According to rev-vdW-DF2, tetragonal MgCuO2 (P4mm) has a ΔH_f of -1.56 eV/atom.